Computed values

Crystal, Symmetry, Case, Method, Result
La2ScAlO6, I4/m, +2% biaxial strain in the (001) plane, DFT (PBEsol), E(ε) − E(0) 8.587 meV/atom; direction-averaged in-plane stress σ_ip (positive for tension) 5.846 GPa
RuCo₅, C2/m, -2% biaxial strain in the (100) plane, PET-OMat-S (machine-learned potential), E(ε) − E(0) 11.82 meV/atom; direction-averaged in-plane stress σ_ip (positive for tension) -8.455 GPa
Sn2Ti2SSe7, P3m1, +0.8% uniaxial strain along [11-20], rev-vdW-DF2, E(ε) − E(0) 0.385 meV/atom; uniaxial tensile stress (negative in compression) 0.708 GPa
SbBiN₂O, Cc, +5.4% shear strain between [010] and [001], DFT (LDA), E(ε) − E(0) 3.912 meV/atom; σ_shear 1.456 GPa
SiSn, Imm2, -1.2% biaxial strain in the (001) plane, GFN1-xTB (tight binding), E(ε) − E(0) 2.006 meV/atom; direction-averaged in-plane stress σ_ip (positive for tension) -0.991 GPa
SrPbRu₂O₆, I4̄2m, +1% biaxial strain in the (110) plane, MACE-MPA-0 (machine-learned potential), E(ε) − E(0) 1.706 meV/atom; direction-averaged in-plane stress σ_ip (positive for tension) 2.136 GPa
GaAlAs₂, R3m, "-2.4% biaxial strain in the (0001) plane, other dimensions held", MACE-MPA-0 (machine-learned potential), E(ε) − E(0) 16.54 meV/atom; direction-averaged in-plane stress σ_ip (positive for tension) -4.947 GPa
D022 TaAl₃, I4/mmm, +1% uniaxial strain along [001], PET-OMat-S (machine-learned potential), E(ε) − E(0) 1.202 meV/atom; uniaxial tensile stress (negative in compression) 2.284 GPa